Computed values

crystal & symmetry & method & enthalpy of formation [eV per atom] \\
\hline
BaGa$_2$Pt & #63 & r2SCAN meta-GGA & -0.79 \\
Cu$_2$F$_8$Ti & #12 & r2SCAN+U+rVV10 & -2.59 \\
I$_4$SnSr$_4$ & #12 & r2SCAN+rVV10 & -1.56 \\
Ca$_2$Li$_2$O$_7$Si$_2$ & #178 & r2SCAN meta-GGA & -3.05 \\